Calculations on Ti4InC3 in P63/mmc with DFT (r2SCAN) yield a wavelength of the reflectance dip of 450 nm and a reflectance at the dip of 45 %.
Calculations on SrAuIn2 in Cmcm with DFT (r2SCAN) yield a wavelength of the reflectance dip of 630 nm and a reflectance at the dip of 55 %.
With DFT (r2SCAN), we obtain for LiMnNiGe in F-43m a wavelength of the reflectance dip of 450 nm and a reflectance at the dip of 41 %.
With r²SCAN+rVV10, we obtain for trigonal Ti3InS6 in P-3m1 a wavelength of the reflectance dip of 400 nm and a reflectance at the dip of 27 %.
Calculations on trigonal Zn2K3F9 in P-3m1 with DFT (r2SCAN) yield a wavelength of the reflectance dip of 550 nm and a reflectance at the dip of 1 %.
Calculations on C24H24Cl6Sb in P-1 with r²SCAN+rVV10 yield a wavelength of the reflectance dip of 560 nm and a reflectance at the dip of 7 %.
With DFT (r2SCAN), we obtain for ScZrFe2 in Fm-3m a wavelength of the reflectance dip of 420 nm and a reflectance at the dip of 46 %.
Calculations on orthorhombic Pt3RhNb12 in Pmmm with DFT (r2SCAN) yield a wavelength of the reflectance dip of 600 nm and a reflectance at the dip of 64 %.
With DFT (r2SCAN), we obtain for tetragonal IrNbTa2 in P4_2/mmc a wavelength of the reflectance dip of 720 nm and a reflectance at the dip of 61 %.
With DFT (r2SCAN), we obtain for cubic IrVNbTi in F-43m a wavelength of the reflectance dip of 410 nm and a reflectance at the dip of 56 %.
Calculations on tetragonal Tl3CdSr4 in I4/mmm with DFT (r2SCAN) yield a wavelength of the reflectance dip of 560 nm and a reflectance at the dip of 55 %.
With DFT (r2SCAN), we obtain for tetragonal IrVTi2 in P4/mmm a wavelength of the reflectance dip of 440 nm and a reflectance at the dip of 48 %.